Mg3Nb2S8 in C2/m by PBEsol -> formation energy per atom -1.03 eV atom⁻¹